DFT results

In the lab, ZrO2 (monoclinic, P21/c) shows a formation enthalpy of -262.3 kcal/mol, or -3.791 eV/atom (298 K). GGA-PBEsol gives ZrO2 (zirconia) (space group No. 12) a ΔH_f of -3.4 eV atom⁻¹.
GGA-PBEsol predicts that MgV2Rh3 (space group No. 123) has a ΔH_f of -0.4 eV atom⁻¹.
r2SCAN+D3(BJ) predicts that Cd4SnSe5 (space group No. 44) has a ΔH_f of -0.6 eV atom⁻¹.
GGA-PBEsol predicts that TiAl5 (space group No. 8) has a ΔH_f of -0.2 eV atom⁻¹.
PET-MAD-S 1.6 (machine-learned potential) gives SnZn3SSe3 (space group No. 25) a ΔH_f of -0.6 eV atom⁻¹.
LDA predicts that PtRuAl2 (space group No. 225) has a ΔH_f of -0.9 eV atom⁻¹.
GGA-PBEsol predicts that KSe8 (space group I4/mmm) has a ΔH_f of -0.1 eV atom⁻¹.
OFR2 predicts that TaIr4Al5 (space group No. 123) has a ΔH_f of -0.8 eV atom⁻¹.